DFT results

LAK ΔSCF on r2SCAN geometries predicts that an In atom (neighbours O at 2.12, 2.12, 2.20 and 2.20 Å; H at 1.84 Å; nearest metal Ga at 3.19 Å; 1.84 Å from the defect) at an O vacancy holding two H (charge +2; as one H on metal and a hydroxyl; the missing O was bonded to 2 In, 1 Ga and 1 Zn; nearest metals In at 2.0 Å, In at 2.2 Å, Ga at 2.2 Å, Zn at 2.9 Å and Ga at 3.4 Å) in a-In–Ga–Zn–O with cation ratio In:Ga:Zn = 3:1:2 (remark: not checked against measurements; a learned potential made the glass; without the cell's charged background, about 0.2 eV higher per unit of positive charge) has a ΔEB(In 3d) with respect to the pristine-film In average of 0.53 eV.
r2SCAN ΔSCF gives an In atom (neighbours O at 2.02, 2.07, 2.12, 2.13 and 2.64 Å; nearest metal Zn at 3.03 Å; 2.85 Å from the defect) at interstitial H (charge +1; as a hydroxyl; nearest metals Ga at 2.3 Å, Ga at 2.3 Å, Zn at 2.5 Å, In at 2.9 Å and In at 3.0 Å) in reduced-density amorphous InGaZnO4 (ρ = 5.53 g cm⁻³) (remark: not checked against measurements; a learned potential made the glass; includes a lasting rearrangement of the glass; without the cell's charged background, about 0.2 eV higher per unit of positive charge) a ΔEB(In 3d) with respect to the pristine-film In average of 0.05 eV.
LAK ΔSCF on r2SCAN geometries predicts that an In atom (neighbours O at 2.07, 2.12, 2.18 and 2.19 Å; H at 1.78 Å; nearest metal Zn at 3.20 Å; 1.78 Å from the defect) at interstitial H (charge -1; as H on metal; nearest metals In at 1.8 Å, Zn at 1.8 Å, Ga at 2.8 Å, In at 2.9 Å and Zn at 3.0 Å) in a-In–Ga–Zn–O with cation ratio In:Ga:Zn = 4:2:3 (remark: not checked against measurements; a learned potential made the glass; usually not the lowest form at this charge; without the cell's charged background, about 0.2 eV higher per unit of positive charge) has a ΔEB(In 3d) with respect to the pristine-film In average of -0.09 eV.
HSE06 ΔSCF on r2SCAN geometries gives the oxygen vacancy next to an indium-on-gallium substitution in β-Ga2O3 (charge 0, on the O site with 3 Ga at 1.84 to 1.94 Å and the Ga site with 4 O at 1.84 to 1.87 Å, atom: In with 3 O at 2.06 to 2.12 Å and 1 Ga at 2.56 Å, part of the defect) (remark: such values missed their lab check, which had only other elements) an In 3d core-level binding energy shift relative to substitutional In on the Ga site in charge state 0 of -0.01 eV.
HSE06 ΔSCF on r2SCAN geometries gives an In atom (neighbours O at 2.00, 2.02, 2.10 and 2.14 Å; nearest metal In at 3.19 Å) in amorphous InGaO_x (In/Ga = 1/1) (defect-free quenched configuration #4) (remark: not checked against measurements; a learned potential made the glass) a ΔEB(In 3d) with respect to the pristine-film In average of -0.44 eV.
LAK ΔSCF on r2SCAN geometries gives an In atom (neighbours O at 2.06, 2.06, 2.16 and 2.20 Å; H at 2.05 Å; nearest metal Ga at 3.23 Å; 2.05 Å from the defect) at an O vacancy holding two H (charge 0; as two H on metals; the missing O was bonded to 4 In; nearest metals In at 2.2 Å, In at 2.2 Å, In at 2.2 Å, In at 2.3 Å and In at 3.7 Å) in a-In–Ga–Zn–O with cation ratio In:Ga:Zn = 4:1:1 (remark: not checked against measurements; a learned potential made the glass; includes a lasting rearrangement of the glass) a ΔEB(In 3d) with respect to the pristine-film In average of 0.09 eV.
r2SCAN ΔSCF gives an In atom (with a share of the trapped electrons; neighbours O at 2.06, 2.11 and 2.41 Å; nearest metal Zn at 2.57 Å; 2.63 Å from the defect) at interstitial H (charge -1; as a hydroxyl; nearest metals Zn at 2.4 Å, Zn at 2.4 Å, In at 2.6 Å, Zn at 2.7 Å and Zn at 2.7 Å) in a-In–Ga–Zn–O with cation ratio In:Ga:Zn = 1:3:6 (remark: not checked against measurements; a learned potential made the glass; metals trap two of the electrons, and in HSE06 such forms are almost never as stable as charge +1; without the cell's charged background, about 0.2 eV higher per unit of positive charge) a ΔEB(In 3d) with respect to the pristine-film In average of -0.37 eV.
LAK ΔSCF on r2SCAN geometries gives a random atom in a-In–Ga–Zn–O with cation ratio In:Ga:Zn = 2:1:1 (pristine) (remark: not checked against measurements; a learned potential made the glass) an In 3d BE shift vs. the defect-free film's In mean (average of 14 sites) of 0.01 eV, an In 3d chemical shift with respect to the average In 3d binding energy in the defect-free film, lowest of 14 sites of -0.35 eV, an In 3d binding energy minus its mean over In atoms in the defect-free film, highest of 14 sites of 0.73 eV, a 1σ spread of the In 3d core-level binding-energy shift over 14 sites of 0.29 eV, a mean In 3d core-level binding-energy shift over the 6 sites bonded to 5 O (relative to the In mean in the defect-free film) of 0.10 eV and a mean In 3d core-level binding-energy shift over the 8 sites bonded to 6 O (relative to the In mean in the defect-free film) of -0.06 eV.
r2SCAN ΔSCF gives an In atom (neighbours O at 2.15, 2.20, 2.20, 2.21, 2.22 and 2.54 Å; nearest metal Zn at 3.08 Å) in amorphous In-Ga-Zn oxide (In:Ga:Zn = 1:1:2) (defect-free, quenched sample 6) (remark: not checked against measurements; a learned potential made the glass) a ΔEB(In 3d) with respect to the pristine-film In average of 0.16 eV.
r2SCAN ΔSCF gives an In atom (with a share of the trapped electrons; neighbours O at 2.15, 2.19, 2.23 and 2.34 Å; nearest metal Zn at 2.61 Å; 3.88 Å from the defect) at interstitial H (charge -1; as a hydroxyl; nearest metals Zn at 2.3 Å, Zn at 2.6 Å, Zn at 2.6 Å, In at 2.7 Å and Ga at 3.0 Å) in amorphous In-Ga-Zn oxide (In:Ga:Zn = 5:1:3) (remark: not checked against measurements; a learned potential made the glass; it may ionize in a larger cell; metals trap two of the electrons, and in HSE06 such forms are almost never as stable as charge +1; without the cell's charged background, about 0.2 eV higher per unit of positive charge) a ΔEB(In 3d) with respect to the pristine-film In average of -0.23 eV.
PBEsol ΔSCF on HSE06 geometries gives an In atom (bonded to 3 O at 2.11 to 2.21 Å and 1 Ga at 2.71 Å; 1.6 Å from the defect's centre; 1.0 Å into the amorphous In3GaZn2O8 from the interface) at an O vacancy (charge 0; 0.1 Å into the amorphous In3GaZn2O8 from the interface) in a stack of amorphous Al2O3 on an amorphous In3GaZn2O8 substrate (remark: atoms' shifts narrowly missed their lab check; one small model of the interface; not converged with the cell's size) a XPS binding-energy shift of In 3d from the same atom's defect-free value of -0.06 eV, an In 3d binding-energy shift excluding final-state screening, vs. the same atom with no defect of 0.34 eV and a final-state (screening) contribution to the In 3d binding energy shift relative to the same atom in the defect-free structure of -0.40 eV.
r2SCAN ΔSCF predicts that an In atom (with a share of the trapped electrons; neighbours O at 2.11, 2.17, 2.33, 2.37 and 2.44 Å; nearest metal Ga at 2.60 Å; 2.51 Å from the defect) at interstitial H (charge -1; as a hydroxyl; nearest metals In at 2.4 Å, In at 2.5 Å, In at 2.6 Å, Ga at 2.8 Å and In at 3.1 Å) in amorphous InGaO_x (In/Ga = 2/1) (remark: not checked against measurements; a learned potential made the glass; the structure isn't a minimum in HSE06; it may ionize in a larger cell; metals trap two of the electrons, and in HSE06 such forms are almost never as stable as charge +1; without the cell's charged background, about 0.2 eV higher per unit of positive charge) has a ΔEB(In 3d) with respect to the pristine-film In average of -0.74 eV.